First-principles data

PET-OMat-S (machine-learned potential) gives Lu3NiAl3Ge2 (P-62m) a V/N of 18.4 Å^3/atom.